LuScAl2O6 in Pmc2_1, #26
functional: DFT (r2SCAN)
formation energy: -3.58 eV/atom

LiMgPd in Pnma, #62
functional: DFT (PBE)
formation energy: -0.49 eV/atom